DFT results

Crystal & Space group & Method & Result \\
\hline
calcium cobalt oxide Ca₄CoO₆ & R-3c, no. 167 & r2SCAN+U & magnetization M 0.00 Bohr magnetons per atom \\
osmium tetrachloride & Cmmm, no. 65 & hybrid DFT (HSE06) & computed bandgap energy 1.94 eV \\
V3Mo2Ru & Cmmm & DFT (r2SCAN) & stiffness matrix element C44 77.1 GPa; stiffness matrix element C55 79.0 GPa; stiffness matrix element C66 147 GPa \\
intermetallic MgMnZn₆ & Pmm2, no. 25 & DFT (r2SCAN) & G 37.2 GPa; Young's modulus of elasticity 96.6 GPa; transverse contraction ratio 0.30; volumetric mass density 6.60 g/cm3; B 78.1 GPa; AU 1.0 \\